1. AgAlSe$_4$Sn (Imma), neutral tin vacancy, 28-atom cell: TPSS computed electronic gap between occupied and empty levels 0.000 eV
2. TaMn4Al3 (P4/mmm), Zr substituting for Ta, 1 in 4: DFT (r2SCAN) lattice parameter a 3.080 Å, lattice parameter c 11.55 Å, average of the 14 shortest interatomic distances from the doping site 2.814 Å, per-atom volume change ΔV/V$_0$ 1.500 %
3. Sr2Ir4InGe3 (P-4m2), neutral Ir vacancy (site 2 of 3), 30-atom cell: DFT (r2SCAN) density of electronic states g(E) within roughly 0.4 eV on either side of the Fermi level 0.439 states/eV per atom
4. Ag$_2$Pt$_3$(101) surface (I4/mmm), 8.3 Å film: hybrid DFT (HSE06) vacuum work function 4.84 eV
5. Cu2SiSe3 (Imm2), neutral Se-on-Cu antisite, 30-atom cell: hybrid DFT (HSE06) density of electronic states g(E) within roughly 0.4 eV on either side of the Fermi level 0.205 states/eV per atom
6. Pb$_3$S$_3$Sn$_2$Te$_2$ (Cm), arsenic incorporated on the sulfur sublattice (next to 5 Pb and 1 Sn), 1 in 9: DFT (r2SCAN) (remark: doubtful) substitution energy E$_{sub}$ 1.34 eV
7. IrInO4 (P21/c): mBEEF mean atomic volume 11.8 Å³ per atom
8. CdGa$_3$Pd$_8$ (P1): DFT (r2SCAN) density of electronic states g(E) within roughly 0.4 eV on either side of the Fermi level 0.295 states/eV per atom, energy of mixing ΔE$_{mix}$ (reference states: Pd$_2$Cd and Pd$_2$Ga, both in space group C2/m) -0.343 meV per atom
9. Sn2GeSi5 (P3m1), Sb substituting for Ge (site 2 of 2), 1 in 6: B3PW91 largest on-site spin moment 0.043 μB
10. Ir$_6$TaW (P$\bar{6}$m2): hybrid DFT (HSE06) density of electronic states g(E) within roughly 0.4 eV on either side of the Fermi level 0.340 states/eV per atom
11. Al$_3$Nb$_2$Pt(10$\bar{1}$0) surface (P6$_3$/mmc), 4.5 Å film: DFT (r2SCAN) vacuum work function 4.17 eV
12. NNbTa (P$\bar{3}$m1): DFT-PBEsol density of electronic states g(E) within roughly 0.4 eV on either side of the Fermi level 0.403 states/eV per atom